First-principles data

amorphous HfO2 with 6.7 OH per nm², reaction O-H* + Hf(NEtMe)4 → O-Hf(NEtMe)3* + HNEtMe (Hf(NEtMe)4 = tetrakis(ethylmethylamido)hafnium) at a full inhibitor layer of aniline (bound by aniline + OH* → C6H6N* + H2O; 4.2 per nm²), less one molecule per cell,, 1.19 nm² cell / HSE06-D3(BJ)//r²SCAN+rVV10 (remark: not checked against measurements; a surface atom is drawn up, over an unknown barrier; one patch of a glass that a learned potential made) / reaction energy before product desorption, relative to the separated reactants -0.35 eV / ΔEr for non-interacting reactants going to non-interacting products 0.56 eV
W(110) with 3.5 F/nm² on the terrace, etch step *WF4 + *F → WF5(g) (the W is an adatom, and takes F from the terrace), 1.13 nm² supercell / transition-state theory on r²SCAN+rVV10 (remark: not checked against measurements; the products lie above the transition state; the reference surface isn't in its lowest form; the surface rearranged as it relaxed) / log10 of the rate constant for crossing the barrier (in s⁻¹) at 25 °C -3.3 / log10 of the rate constant for crossing the barrier (in s⁻¹) at 250 °C 3.2 / log10 of the rate constant for crossing the barrier (in s⁻¹) at 600 °C 6.6
reaction of liquid water with Si(GeH3)2(SiH3)-H (a cluster model of SiGe) that breaks the Si-H bond, associative pathway in pure water, 3 extra explicit H2O / ωB97M-V/SMD//B3LYP-D4 (remark: this method missed its lab check) / Gibbs free energy of association of the separated reactants into the reactant complex at 25 °C 19.9 kJ/mol / Gibbs free energy of the intermediate (adduct) relative to the separated reactants at 25 °C 117.3 kJ/mol / Gibbs free energy of TS2 (Si–H cleavage and 2 H transfers) relative to the separated reactants at 25 °C 142.0 kJ/mol / G(product complex) − G(separated reactants) at 25 °C -22.3 kJ/mol
low-density amorphous structure of InGaZnO4 at 5.53 grams per cubic centimetre, O atom (bonded to 2 In and 2 Zn at 1.91 to 2.27 Å), sample 4, generated by quenching, no defect introduced / r²SCAN (remark: such values missed their lab check; a learned potential made the glass) / ¹⁷O QCC (C_Q) 3.47 MHz / electric-field-gradient (EFG) asymmetry η 0.42
Hf(MeCp)2Me(OMe) adsorbed on Ru(0001), with a full layer of H in fcc hollows, adsorbed as the whole molecule, 0.63 per square nanometre / vdW-DF2 (remark: not checked against measurements) / energy of adsorption, negative when adsorption is favorable -0.67 eV
clean (111) surface of platinum, one impact of a neutral 14.3 eV Xe atom, polar angle of incidence 45°, impact parameters of 1.61 Å and 0.84 Å with respect to two first-layer Pt atoms, surface temperature 0 K, depth counted downward from the top host atom / r²SCAN molecular dynamics (remark: one trajectory, not a mean) / depth of the impinging particle after 77.3 fs of simulation time -1.98 Å / depth of the impinging particle after 91.3 fs of simulation time -1.84 Å / depth of the impinging particle after 144.9 fs of simulation time -2.24 Å / depth of the impinging particle after 196.9 fs of simulation time -3.19 Å / depth of the impinging particle after 231.3 fs of simulation time -3.85 Å / depth of the impinging particle after 283 fs of simulation time -4.81 Å
amorphous Ta2O5 with 4.7 OH per nm², reaction O-H* + MoOF4 → O-MoOF3* + HF, 1.27 nm² cell, gas at 10 Pa / transition-state theory on rev-vdW-DF2//r²SCAN+rVV10 (remark: not checked against measurements; one patch of a glass that a learned potential made; the slab has a lower form; with estimated vibrations) / Arrhenius activation energy for product desorption into the gas phase at 250 °C 0.61 eV / log10 of the first-order rate constant for desorption of the gaseous product in s⁻¹ at 250 °C 11.5
C11b WSi2 with Ti substituted on Si sites at the (114)[1-10] symmetric tilt grain boundary, most favorable segregation site, 1 solute per 0.82 nm² / r²SCAN / shortest Ti-Si distance from the solute 2.32 Å / shortest Ti-W distance from the solute 2.61 Å / Ti solute charge from Bader analysis 1.18 e / Ti solute Voronoi volume 14.4 Å^3